formula & system & method & remark & result \\
\hline
LaF$_3$(0001) surface & ligand transfer F* + Sn(acac)2 → acac* + SnF(acac), which hands acac to a top La atom (originally bonded to 9 F), 1.33 nm² cell & HSE06-D3(BJ)//r2SCAN+rVV10 & r2SCAN+rVV10 missed its lab check on barriers; a higher saddle may lie on the way; a lower path may exist; the saddle covers only a later part of the step; the saddle covers only part of the step & reverse barrier from the adsorbed products 0.31 eV \\
Si(110) surface with all other surface sites capped by H & reaction Ge2H6(g) → GeH3* + GeH3* (dissociative adsorption; GeH3 goes to the Si atom and GeH3 to the Ge atom) at two bonded surface atoms (bare Si and bare Ge), 1.25 nm² cell & HSE06-D3(BJ)//r2SCAN+rVV10 with a CCSD(T) cluster correction & r2SCAN+rVV10 missed its lab check on barriers; other bonds change too; the product isn't quite the equation's & reverse barrier 1.17 eV \\
H-covered (0001) surface of AlN & reaction Ga(CH3)3(g) + H* → Ga(CH3)2* + CH4(g) (exchange with a surface group; the molecule's C atom bonds to the surface group's H atom, and the rest of the molecule stays on the surface) at a surface Al atom, H on three top atoms in four, 1.00 nm² cell & r2SCAN+rVV10 & not checked against measurements; other bonds change too; the product isn't quite the equation's & reverse barrier from the adsorbed products 1.35 eV \\
pristine amorphous HfO$_2$ surface & etch step *HfBr3 + HBr(g) → *HfBr3-Br + H (on 1 O) (HBr splitting its H-Br bond; once the site has reacted with 3 HBr), 1.19 nm² cell & RPBE//r2SCAN+rVV10 & not checked against measurements; a higher saddle may lie on the way; a lower path may exist; a surface atom is also pulled from its site; one patch of a glass that a learned potential made; other bonds change too; the product isn't quite the equation's; the saddle covers only a later part of the step; the saddle covers only part of the step; the saddle may be that of another motion & reverse barrier 0.24 eV \\